Calculations on a nanosheet of alpha-TiCl3 (R-3) (2-layer stack) with rev-vdW-DF2 yield a mean nearest-neighbour distance of 2.413 Å, a vertical height h between the lowest and highest atoms of 8.692 Å and an average spacing between adjacent layers of 5.873 Å.
With HSE06@PBE, we obtain for ordered Ge0.2Si0.8 (100) (C2/m) (11.3 Å layer with hydrogen surface passivation) an E_vac − E_VBM of 5.14 eV.